ωB97M-V/SMD//B3LYP-D4 gives the aqueous cleavage of the Ge-Ge bond of Ge(OH)-Ge at a corner of a ten-atom cage cut from germanium and capped with H, as on a (111) face (a cluster model of germanium) by OH⁻ (3 further explicit waters, etchant at 1 mol/L, direct path with no adduct) (remark: this method missed its lab check; ωB97M-V's barriers for Ge and SiGe are far above those from measured etch rates) a gas-phase electronic component of the free-energy barrier at 25 °C of -55.3 kJ mol⁻¹, a continuum solvation contribution to the Gibbs energy of activation at 25 °C of 97.4 kJ mol⁻¹, a zero-point vibrational energy (ZPVE) contribution to the Gibbs energy of activation at 25 °C of -2.9 kJ mol⁻¹, a thermal enthalpy contribution to ΔG‡ at 25 °C of -0.6 kJ mol⁻¹ and a −TΔS contribution to ΔG‡ at 25 °C of 55.4 kJ mol⁻¹.
DFT-HSE06 gives C in an interstitial position in baddeleyite (zirconium oxide) (remark: a lower state may be missing; a further charge may be stable; this method missed its lab check) a lower limit of the stable charge states of -2 e.
DFT-r2SCAN predicts that F on O's site next to Zr on Al's site in alpha-Al2O3 [R-3c] (in its lowest form at each charge) (remark: the spin is unsure; not checked against measurements) has a (+1/0) defect level above the top of the valence band of 5.70 eV, a linear pressure coefficient of ε(+1/0) − E_VBM of 20 meV/GPa and a pressure coefficient of the energy separation from the (+1/0) level up to the CBM of 30 meV/GPa.
PBEsol ΔSCF on r²SCAN+rVV10 geometries gives a C atom (bonded to 3 H and Al, and to Ti of the surface) of intact adsorbed AlMe3 on TiO2(101) (anatase, clean surface) (coverage 0.86 × 10¹⁴ cm⁻²) (remark: its lab check passed, but had no case like this) an EB(C 1s) (adsorbate-free surface E_vac = 0, calibrated to one experimental line) of 288.68 eV.
DFT-r2SCAN gives Se at a substitutional site adjacent to Bi at a substitutional site in diamond cubic silicon [Fd-3m, #227] (μ_tot(q = +1) = 0 μB, μ_tot(q = 0) = 1 μB) (remark: it has rearranged away from the named sites; from an extrapolated curve; such barriers missed their lab check, and real ones can be far lower) a classical e⁻ capture barrier (CCD curve crossing, q_initial = +1) of 0.05 eV.
DD-r²SCAN predicts that Al on Zn's site next to a vacancy of S in zinc-blende ZnS [F-43m] (in its lowest form at each charge) (remark: the pair may not be bound; not checked against measurements) has a relaxation volume of the defect with charge +1, electron chemical potential at the VBM of -6.7 Å^3, a ΔV_rel (q = +1, EF = EC) of 3.1 Å^3, a biaxial strain coefficient of the defect formation energy ((001) plane, tensile positive), lowest value over all orientations, charge state +1, Fermi energy at the valence-band edge of 4 meV/%, an upper bound over defect orientations of the formation energy change per unit tensile biaxial strain in the (001) plane, charge +1, Fermi level at VBM of 72 meV/%, a strain sensitivity of the defect formation energy under [110] uniaxial tensile stress, signed minimum over orientations (q = +1, Fermi level at VBM) of -4 meV/% and a max. dE_f/dε over orientations (uniaxial stress ∥ [110], tensile ε > 0, q = +1, EF = E_VBM) of 72 meV/%.
DFT-HSE06 gives an oxygen vacancy close to the interface between amorphous SiO2 and (-201) β-Ga2O3 (3.1 Å into the amorphous SiO2 from interface 2, at a site bonded to 2 Si, Fermi level at the VBM of β-Ga2O3, against O2 molecules) (remark: one site in one model; not converged with the cell's size; not checked against measurements) an E_f (q = +1) of 3.57 eV.
DFT-HSE06 predicts that F in an interstitial position adjacent to Hf replacing Si in α-quartz silicon dioxide [P3221, #154] (total spin moment of 0 μB in the +1 charge state and 1 μB in the 0 charge state, with a metastable structure in the 0 charge state) (remark: it has rearranged away from the named sites; the same atoms are lower as another defect; from an extrapolated curve; such values missed their lab check) has a Franck–Condon shift dFC in charge state +1, from the geometry of charge state 0 of 2.35 eV.